Calculated properties

According to GGA-PBEsol, a (010)-oriented surface of monoclinic TaTe2 in C2/m, No. 12 (5.4 Å thin film) has an avg. NN distance rNN of 2.672 Å, a film thickness t from the outermost nuclear positions of 4.224 Å and a smallest interatomic separation of 2.589 Å.